{"compound": "triclinic Pb2 Se3 Tl2", "space_group": "P-1", "system": "indium atom occupying a lead lattice site (InPb), on 1 of 8 sublattice sites", "method": "DFT (PBEsol)", "remark": "doubtful: the moment doesn't fit the electron count, so bands are partly filled on this k-mesh", "total magnetic moment per cell [μB]": 0.776, "largest single-site spin moment (m_max) [μB]": 0.126}
{"compound": "ilmenite-type NaMnCl3", "method": "r2SCAN+rVV10", "remark": "doubtful", "harmonic mean of the directional hole effective masses [mₑ]": 4.114}
{"compound": "hcp Ru", "space_group": "P63/mmc", "system": "(10-11) surface, 6.1 Å film", "method": "HSE06 hybrid DFT", "density of electronic states g(E) within roughly 0.2 eV on either side of the Fermi level [states/eV per atom]": 1.077}
{"compound": "tetragonal HfO2", "system": "tellurium atom occupying a hafnium lattice site (TeHf), on 1 of 16 sublattice sites", "method": "HSE06 hybrid DFT", "calculated largest gap near EF [eV]": 4.607, "calculated energy gap between occupied and unoccupied states [eV]": 4.607, "experimental value": "undoped HfO2 (monoclinic, P21/c): band gap 5.7 eV"}
{"compound": "monoclinic Co2 O7 V2 (010) surface", "space_group": "C2/m", "system": "8.5 Å thick", "method": "PBEsol+DMFT", "maximum long-time d-shell magnetic moment in the paramagnetic phase [μB]": 2.876, "largest instantaneous d-shell magnetic moment [μB]": 2.905}
{"compound": "Mg3 Pd1 Zn1", "system": "(110) film, approximately 9 Å thick, indexed in the unit cell of the ordered structure", "method": "DFT (PBEsol)", "E_vac − EF [eV]": 3.56}
{"compound": "tetragonal Ga1 Pt4 Zn3 (100) surface", "space_group": "I4/mmm", "system": "8.0 Å thick", "method": "HISS", "density of electronic states g(E) within roughly 0.2 eV on either side of the Fermi level [states/eV per atom]": 0.243}
{"compound": "ZrRu2Sn", "space_group": "P4/mmm", "system": "neutral Ru-on-Sn antisite, 32-atom cell", "method": "HSE06 hybrid DFT", "calculated energy gap between occupied and unoccupied states [eV]": 0.000}